First-principles data

Formula, Case, Method, E_surf [J/m2]
β-gallium oxide(100) slab, film thickness 18.2 Å, DFT (PBE), 0.5